BaSrAs2 (P-62m), electrons; HSE06+SOC; Seebeck coefficient at 900 K and a carrier concentration of 1e+18 cm⁻³ -553 μV/K; Seebeck coefficient at 900 K and a carrier concentration of 1e+19 cm⁻³ -452 μV/K; Seebeck coefficient at 900 K and a carrier concentration of 1e+20 cm⁻³ -266 μV/K; Seebeck coefficient at 900 K and a carrier concentration of 1e+21 cm⁻³ -98 μV/K
mercury cadmium sulfide Hg3CdS4 (No. 121), p-type transport; HSE06+SOC; Seebeck coefficient at 900 K and a carrier concentration of 1e+18 cm⁻³ 493 μV/K; Seebeck coefficient at 900 K and a carrier concentration of 1e+19 cm⁻³ 511 μV/K; Seebeck coefficient at 900 K and a carrier concentration of 1e+20 cm⁻³ 318 μV/K; Seebeck coefficient at 900 K and a carrier concentration of 1e+21 cm⁻³ 138 μV/K
rhombohedral Bi (R-3m), holes; HSE06+SOC; Seebeck coefficient at 900 K and a carrier concentration of 1e+18 cm⁻³ -22 μV/K; Seebeck coefficient at 900 K and a carrier concentration of 1e+19 cm⁻³ -9 μV/K; Seebeck coefficient at 900 K and a carrier concentration of 1e+20 cm⁻³ 115 μV/K; Seebeck coefficient at 900 K and a carrier concentration of 1e+21 cm⁻³ 148 μV/K
ZnPdTeO6 (No. 163), p-type transport; r2SCAN+SOC; Seebeck coefficient at 900 K and a carrier concentration of 1e+18 cm⁻³ 851 μV/K; Seebeck coefficient at 900 K and a carrier concentration of 1e+19 cm⁻³ 653 μV/K; Seebeck coefficient at 900 K and a carrier concentration of 1e+20 cm⁻³ 454 μV/K; Seebeck coefficient at 900 K and a carrier concentration of 1e+21 cm⁻³ 254 μV/K
barium bismuth indium sulfide Ba2BiInS5 (No. 36), mobile electrons; r2SCAN+SOC; Seebeck coefficient at 900 K and a carrier concentration of 1e+18 cm⁻³ -675 μV/K; Seebeck coefficient at 900 K and a carrier concentration of 1e+19 cm⁻³ -476 μV/K; Seebeck coefficient at 900 K and a carrier concentration of 1e+20 cm⁻³ -278 μV/K; Seebeck coefficient at 900 K and a carrier concentration of 1e+21 cm⁻³ -87 μV/K
Sr6Si2NF (Fm-3m), holes; HSE06+SOC; Seebeck coefficient at 900 K and a carrier concentration of 1e+18 cm⁻³ 121 μV/K; Seebeck coefficient at 900 K and a carrier concentration of 1e+19 cm⁻³ 289 μV/K; Seebeck coefficient at 900 K and a carrier concentration of 1e+20 cm⁻³ 165 μV/K; Seebeck coefficient at 900 K and a carrier concentration of 1e+21 cm⁻³ 61 μV/K
Ag2ZnSnTe3S (No. 8), p-type transport; r2SCAN+SOC (remark: The undoped crystal's own electrons and holes change the coefficient by 10 μV/K or more up to 10¹⁹ per cm³ at 300 K, up to 10²⁰ at 600 K and up to 10²⁰ at 900 K, and the second set's often at heavier doping and lower temperature too. Those values, of which some even have their sign reversed, hang on the gap, and on giving electrons and holes the same relaxation time. r2SCAN usually makes a gap too narrow. HSE06 gives these bands a gap of 0.39 eV); Seebeck coefficient at 900 K and a carrier concentration of 1e+18 cm⁻³ -29 μV/K; Seebeck coefficient at 900 K and a carrier concentration of 1e+19 cm⁻³ -4 μV/K; Seebeck coefficient at 900 K and a carrier concentration of 1e+20 cm⁻³ 166 μV/K; Seebeck coefficient at 900 K and a carrier concentration of 1e+21 cm⁻³ 114 μV/K
MgZn2As2 (P-3m1), electrons; HSE06+SOC; Seebeck coefficient at 900 K and a carrier concentration of 1e+18 cm⁻³ -335 μV/K; Seebeck coefficient at 900 K and a carrier concentration of 1e+19 cm⁻³ -376 μV/K; Seebeck coefficient at 900 K and a carrier concentration of 1e+20 cm⁻³ -205 μV/K; Seebeck coefficient at 900 K and a carrier concentration of 1e+21 cm⁻³ -81 μV/K